Compound	Symmetry	System	Method	Nearest O–Al separation [Å]
Al2Cu	I4/mcm	Si_Cu + O_i defect complex, θ-phase, 96 lattice sites per supercell, pair distance 5.62 Å, sharing no host neighbours, O sitting next to 4 Al atoms	r2SCAN	1.92